Calculated properties

nickel monosilicide [Pnma], Ti at the Si position; PBEsol + defect scattering theory (remark: not checked against measurements); direction-averaged residual resistivity per atomic percent in the dilute limit: 19.1 μΩ cm per at.%
InMe3 adsorbed on Mo(110), with half a layer of O in threefold hollows (2×1), molecularly adsorbed at 0.89 per nm²; rev-vdW-DF2 (remark: not checked against measurements; at best metastable, as a reacted form is lower in r2SCAN+rVV10); adsorption energy (negative if bound): -0.79 eV
gas-phase conversion of WO2Cl2 to WO2ClI via protonolysis by HI with release of HCl; PBE0-D3(BJ)//ωB97X-D3(BJ) (remark: the same calculation in ωB97M-V missed its lab check on activation energies); activation enthalpy at 298 K relative to the separated reactants on the singlet surface: 46.6 kJ/mol
Li/P co-substituted wurtzite AlN with cation-site fractions of 8.33% Li and 8.33% P, stress-free, Al40Li4P4N48 SQS supercell, one configuration, monodomain; DFT (r2SCAN) (remark: not checked against measurements); elastic constant C11: 354 GPa; elastic constant C12: 122 GPa; elastic constant C13: 97 GPa; elastic constant C33: 295 GPa; elastic constant C44: 110 GPa